First-principles data

Calculations on Cs4EuCl6 (R-3c) with r²SCAN+rVV10 yield a site-resolved magnetic moment (Eu) of 6.86 μB.

With DFT (r2SCAN), we obtain for VZrCuS4 (Imma) a site-resolved magnetic moment (Cu) of -0.08 μB, a site-resolved magnetic moment (Zr) of 0.05 μB and a site-resolved magnetic moment (V) of 1.81 μB.